Simulation summary

At the DFT-PBEsol level, RhCo3 in Pm-3m shows a c12 of 184.2 GPa, a c44 of 163.4 GPa, a maximum spin magnetic moment on a single atom of 1.678 μ_B, a Poisson's ratio (Voigt–Reuss–Hill average) of 0.288, a polycrystalline longitudinal sound velocity of 6.055 km/s and a transverse wave speed c_T in a polycrystalline solid of 3.303 km/s.
According to DFT-PBEsol, MnPtGe in P-6m2 has a c12 of 215.8 GPa, a c13 of 73.68 GPa, a c33 of 217.1 GPa, a c44 of 46.63 GPa, a maximum spin magnetic moment on a single atom of 3.534 μ_B and a Poisson's ratio (Voigt–Reuss–Hill average) of 0.390.